Computed values

gas-phase ionizing electron–TiCl3(NSi2H6) collision yielding Cl + TiCl2(NSi2H6)⁺ + 2e with the ion in a rearranged structure by PBE0-D3(BJ)//ωB97X-D3(BJ) (remark: not checked against measurements) => reaction threshold energy from thermochemistry at 0 K 11.30 eV
the gas-phase dissociative electron attachment e⁻ + ReO2Cl → ReO2 + Cl⁻ by B2GP-PLYP-D3(BJ)//ωB97X-D3(BJ) (remark: not checked against measurements) => reaction threshold energy from thermochemistry at 0 K 1.43 eV
gas-phase ionizing electron–HSCH2CH2SH collision yielding H + HSCHCH2SH⁺ + 2e with the ion in a rearranged structure, parent molecule: 1,2-ethanedithiol by B2GP-PLYP-D3(BJ)//ωB97X-D3(BJ) (remark: not checked against measurements) => reaction threshold energy from thermochemistry at 0 K 10.73 eV
the gas-phase ion-pair formation e⁻ + WCl3 → WCl2⁺ + Cl⁻ + e⁻ by B2GP-PLYP-D3(BJ)//ωB97X-D3(BJ) (remark: not checked against measurements) => reaction threshold energy from thermochemistry at 0 K 8.91 eV
gas-phase dissociative ionization e⁻ + RhCp(CO)(PH3) → Rh(CO)(PH3) + Cp⁺ + 2 e⁻ by B2GP-PLYP-D3(BJ)//ωB97X-D3(BJ) (remark: not checked against measurements) => reaction threshold energy from thermochemistry at 0 K 12.11 eV
gas-phase dissociative ionization e⁻ + ReO(NMe2) → ReO⁺ + NMe2 + 2 e⁻ by ωB97M-V//ωB97X-D3(BJ) (remark: not checked against measurements; a ground state's spin is unsure) => reaction threshold energy from thermochemistry at 0 K 12.50 eV
gas-phase dissociative electron attachment e⁻ + SiH2(NMe2)2 → SiH2(NMe2) + NMe2⁻ by B2GP-PLYP-D3(BJ)//ωB97X-D3(BJ) (remark: not checked against measurements) => reaction threshold energy from thermochemistry at 0 K 3.47 eV
electron-attachment-induced dissociation of gaseous RhS into Rh⁻ and a neutral sulfur atom by B2GP-PLYP-D3(BJ)//ωB97X-D3(BJ) (remark: not checked against measurements; an atom's spin-orbit lowering may be too small) => reaction threshold energy from thermochemistry at 0 K 2.75 eV
gas-phase ion-pair formation e⁻ + Si(OH)2(OMe)2 → Si(OH)2(OMe)⁺ + OCH3⁻ + e⁻ by CCSD(T)//ωB97X-D3(BJ) (remark: not checked against measurements) => reaction threshold energy from thermochemistry at 0 K 10.32 eV
gas-phase ion-pair formation e⁻ + ZrCp2Me2 → ZrCp2Me⁺ + CH3⁻ + e⁻ by PBE0-D3(BJ)//ωB97X-D3(BJ) (remark: not checked against measurements) => reaction threshold energy from thermochemistry at 0 K 8.29 eV
SiHFI + H⁺ + 2e⁻ channel in the electron ionization of gas-phase SiH2FI by B2GP-PLYP-D3(BJ)//ωB97X-D3(BJ) (remark: not checked against measurements) => reaction threshold energy from thermochemistry at 0 K 17.36 eV
the gas-phase dissociative ionization e⁻ + NiCl2(PH3) → NiCl(PH3) + Cl⁺ + 2 e⁻ by B2GP-PLYP-D3(BJ)//ωB97X-D3(BJ) (remark: not checked against measurements; the double hybrid and the other functionals disagree) => reaction threshold energy from thermochemistry at 0 K 15.11 eV
the gas-phase dissociative electron attachment e⁻ + RuCp2 → RuCp⁻ + Cp by r²SCAN-D4//ωB97X-D3(BJ) (remark: not checked against measurements; a ground state's spin is unsure) => reaction threshold energy from thermochemistry at 0 K 5.16 eV
gas-phase dissociative electron attachment e⁻ + MgH(OMe) → Mg(OMe)⁻ + H by ωB97M-V//ωB97X-D3(BJ) (remark: not checked against measurements) => reaction threshold energy from thermochemistry at 0 K 1.83 eV
ionizing electron–IrF(CO)3 collision producing IrF(CO)2 + CO⁺ + 2e in the gas phase by r²SCAN-D4//ωB97X-D3(BJ) (remark: not checked against measurements) => reaction threshold energy from thermochemistry at 0 K 15.33 eV
the gas-phase dissociative electron attachment e⁻ + Mo(tBu)F5 → Mo(tBu)F4⁻ + F by PBE0-D3(BJ)//ωB97X-D3(BJ) (remark: not checked against measurements) => reaction threshold energy from thermochemistry at 0 K 0.62 eV
gas-phase dissociative ionization e⁻ + SbEt2 → SbEt + C2H5⁺ + 2 e⁻ by B2GP-PLYP-D3(BJ)//ωB97X-D3(BJ) (remark: not checked against measurements) => reaction threshold energy from thermochemistry at 0 K 10.15 eV
the gas-phase dissociative ionization e⁻ + Nb(SiH3)F4 → NbF4⁺ + SiH3 + 2 e⁻ by PBE0-D3(BJ)//ωB97X-D3(BJ) (remark: not checked against measurements) => reaction threshold energy from thermochemistry at 0 K 9.92 eV
gas-phase dissociative electron attachment e⁻ + IrCp(C2Me2) → IrCp⁻ + MeC≡CMe, C2Me2: 2-butyne by B2GP-PLYP-D3(BJ)//ωB97X-D3(BJ) (remark: not checked against measurements) => reaction threshold energy from thermochemistry at 0 K 3.49 eV
MoOClI⁺ + O + 2e⁻ channel in electron ionization of gaseous MoO2ClI by B2GP-PLYP-D3(BJ)//ωB97X-D3(BJ) (remark: not checked against measurements) => reaction threshold energy from thermochemistry at 0 K 15.03 eV
SiF2(OAc) + F⁺ + 2e⁻ channel in the electron ionization of gas-phase SiF3(OAc) by ωB97M-V//ωB97X-D3(BJ) (remark: not checked against measurements) => reaction threshold energy from thermochemistry at 0 K 24.44 eV
gas-phase dissociative ionization e⁻ + Si(OH)3(OMe) → Si(OH)3⁺ + OCH3 + 2 e⁻ by B2GP-PLYP-D3(BJ)//ωB97X-D3(BJ) (remark: not checked against measurements) => reaction threshold energy from thermochemistry at 0 K 11.98 eV
dissociative attachment of a free electron to AlCl2 (gas phase, products AlCl⁻ and Cl) by PBE0-D3(BJ)//ωB97X-D3(BJ) (remark: not checked against measurements) => reaction threshold energy from thermochemistry at 0 K 2.84 eV
gas-phase dissociative ionization e⁻ + GaMe(OAc) → GaMe + OAc⁺ (rearranged) + 2 e⁻ by ωB97M-V//ωB97X-D3(BJ) (remark: not checked against measurements) => reaction threshold energy from thermochemistry at 0 K 10.70 eV
GeH2(NCO)⁺ + H + 2e⁻ channel in electron ionization of gaseous GeH3(NCO) by PBE0-D3(BJ)//ωB97X-D3(BJ) (remark: not checked against measurements) => reaction threshold energy from thermochemistry at 0 K 11.21 eV
the gas-phase dissociative electron attachment e⁻ + HfCp2Me → HfCp2 + CH3⁻ by ωB97M-V//ωB97X-D3(BJ) (remark: not checked against measurements; a ground state's spin is unsure) => reaction threshold energy from thermochemistry at 0 K 3.25 eV
dissociative electron attachment to gas-phase TaO(NH2)3 forming NH2⁻ and TaO(NH2)2 by B2GP-PLYP-D3(BJ)//ωB97X-D3(BJ) (remark: not checked against measurements) => reaction threshold energy from thermochemistry at 0 K 3.83 eV
dissociative attachment of a free electron to SiH3(CF3) (gas phase, products SiH2(CF3)⁻ and H) by B2GP-PLYP-D3(BJ)//ωB97X-D3(BJ) (remark: not checked against measurements) => reaction threshold energy from thermochemistry at 0 K 1.76 eV
gas-phase dissociative attachment (e + AlCl(AsH3) → AsH3 + AlCl⁻) by r²SCAN-D4//ωB97X-D3(BJ) (remark: not checked against measurements) => reaction threshold energy from thermochemistry at 0 K -0.23 eV
SnFCl2 + Cl⁺ + 2e⁻ channel in the electron ionization of gas-phase SnFCl3 by r²SCAN-D4//ωB97X-D3(BJ) (remark: not checked against measurements) => reaction threshold energy from thermochemistry at 0 K 16.51 eV
gas-phase ion-pair formation e⁻ + AlH(OiPr) → AlH⁻ + OiPr⁺ (rearranged) + e⁻ by PBE0-D3(BJ)//ωB97X-D3(BJ) (remark: not checked against measurements) => reaction threshold energy from thermochemistry at 0 K 8.79 eV
dissociative electron attachment to gas-phase MoOCl3 yielding O⁻ and MoCl3 by CCSD(T)//ωB97X-D3(BJ) (remark: not checked against measurements; some of this molecule's thresholds have a large triples correction) => reaction threshold energy from thermochemistry at 0 K 4.75 eV